Formula  Symmetry  Case  Theory  Remark  Result  experiment
ZrTiO4  P2/c  (010) surface, 11.0 Å film  vdW-DF-cx  doubtful: it includes the strain energy of another functional's geometry  surface energy per unit area 1.7 J/m²  -
Bi₂NbVO₈  I4̄m2  -  WC  doubtful  me* 2.16 m_e  -
Cd₂ZnSTe₂  Imm2  -  MACE-MPA-0 (machine-learned potential)  -  formation energy from the elements -0.5 eV per atom  -
HfSiC₂  P3m1  (112̄0) surface plane, 6.7 Å thick layer  r2SCAN meta-GGA  -  E_vac − E_CBM 2.4 eV  -
Te₂MoO₉  P3̄m1  -  GGA-PBEsol  -  V/N 14 Å³/atom  -
Cd₂HgS₂Se  Cm  (010) surface plane, 8.3 Å thick layer  r2SCAN meta-GGA  -  mean nearest-neighbor separation 2.508 Å; distance between the top and bottom atomic planes of the slab 6.907 Å; minimum interatomic distance 2.467 Å  -
SiGe  P3̄m1  (112̄0) surface plane, 7.9-Å-thick slab passivated with hydrogen  GGA-PBEsol  -  calculated E_gap 1.4 eV  Si0.5Ge0.5 (alloy, amorphous): optical gap 1.43 eV (film, hydrogenated a-Si,Ge:H, about 50 at.% Ge, magnetron sputtered, Tauc plot)
SnSiO₄  Cmmm  -  GGA-PBEsol  -  calculated smallest valence-to-conduction band gap at the same k-point 2.144 eV  -